Q: What does finite-field PBEsol give for those unreacted O-H bonds that were held in place (4 per cell) around the step O-Ru(C5H5)* + H2O → O-Ru(OH)* + CpH (earlier: RuCp2 binds at O-H and loses Cp as CpH) on α-cristobalite SiO2(101) with 4.9 single silanols per nm² (1.6 nm² cell) (remark: not checked against measurements; each bond is taken as a local mode)?
A: The total stretching-mode intensity I_IR before the reaction step (surface-normal field) is 20 km/mol.

Q: What does r²SCAN+rVV10 give for the ligand transfer F* + AlCl(CH3)2 → CH3* + AlFCl(CH3), which hands CH3 to a top Ga atom (originally bonded to 3 N and 3 F) on GaN(0001), with three F for every four top Ga atoms (1.40 nm² cell) (remark: other bonds change too; the polar slab has an unscreened field)?
A: The ZPE correction to E_a (from the adsorbed state) is 0.00 eV, the zero-point energy correction to the pre-reaction adsorption energy is 0.09 eV and the zero-point correction to ΔE_r, non-interacting reactants to non-interacting products is 0.02 eV.

Q: What does HSE06-D3(BJ)//r²SCAN+rVV10 with a ωB97M-V cluster correction give for the etch step (*Si)2CF2 → the surface without it + CF2(g) (CF2 leaving; once the site has reacted with 1 F2; C in place of the reacting Si atom) on Si(100)-(2×1):F with one F per dimer atom (periodic slab with a lateral area of 1.18 nm²) (remark: r2SCAN+rVV10 missed its lab check on barriers; no saddle was found)?
A: The kinetic barrier is 3.45 eV.

Q: What does DFT-HSE06 give for Bi on Se's site in cristobalite-like GeSe2 in I-42d (remark: not checked against measurements)?
A: The PL FWHM (300 K, hole capture, initial charge -1) is 0.39 eV.

Q: What does PBEsol on HSE06 geometries give for the Ta(Hf)-Nᵢ complex in baddeleyite-type hafnium dioxide (charge +1, spin 1/2, about C1 symmetry, nucleus: Hf with 6 O at 2.03 to 2.24 Å and 1 N at 2.20 Å, 2.2 Å from the atom with the most spin) (remark: this charge is never the stable one)?
A: The spin density integrated over the atom's Voronoi cell is 0.004 electrons.

Task: estimate the DFT-r2SCAN result for silver impurity at the CSL Σ9 (114)[1-10] symmetric tilt boundary in fcc rhodium (solute on the Rh site 0.7 Å away from the interface plane, boundary area of 1.23 nm² per solute atom) (remark: this method missed its lab check).
Answer: energy change on moving the solute from a substitutional site in bulk Rh to the segregation site -0.09 eV

Task: estimate the rev-vdW-DF2 result for AlCpCl adsorbed on Al/Cu-terminated θ-CuAl2(101).
Answer: Bader charge on the adsorbate (net) -0.08 e, work function change upon adsorption at one adsorbate per 1.41 nm² -0.30 eV and highest harmonic vibrational frequency of the adsorbate 3143 cm⁻¹

Task: estimate the DD-RSH-CAM result for Ir(Hf) in 1T-hafnium disulphide in P-3m1.
Answer: shortest Ir–S separation, defect charge 0 2.40 Å, displacement of Ir from the lattice site in charge state 0 0.00 Å, shortest Ir–S separation, defect charge -1 2.43 Å and displacement of Ir from the lattice site in charge state -1 0.02 Å